First-principles data

At the B2GP-PLYP-D3(BJ)//ωB97X-D3(BJ) level, gaseous Zn(NEt2)2 (name: bis(diethylamido)zinc) (remark: not checked against measurements) shows a vertical ionization energy of 7.35 eV and an adiabatic ionization energy of 7.13 eV.

According to B2GP-PLYP-D3(BJ)//ωB97X-D3(BJ), gaseous GaMe2(dmae) (name: (2-dimethylaminoethoxo)dimethylgallium) (remark: not checked against measurements) has a vertical ionization energy of 8.52 eV and an adiabatic ionization energy of 7.88 eV.